Calculated properties

L12 Ni₃Ti by PET-OMat-S (machine-learned potential) -> isotropic shear modulus μ (Hill approximation) 92.43 GPa, E_VRH 239.2 GPa, total energy with respect to the P63/mmc structure 9.30 meV per atom, polycrystalline Poisson's ratio ν (Hill average) 0.294, polycrystalline longitudinal sound velocity 6.307 km/s, aggregate shear-wave velocity VS 3.405 km/s
CdBa₂N₂ (I4/mmm) by PBEsol (remark: doubtful) -> direction-averaged hole mass mh (harmonic mean) 0.654 m_e
GaAl₂Sc₂N₅ (R3̄m) by r²SCAN+rVV10 -> average electron effective mass 0.49 m_e
GaAlPt₁₀As₂ (I4/mmm) by BEEF-vdW -> formation energy per atom -0.4 eV per atom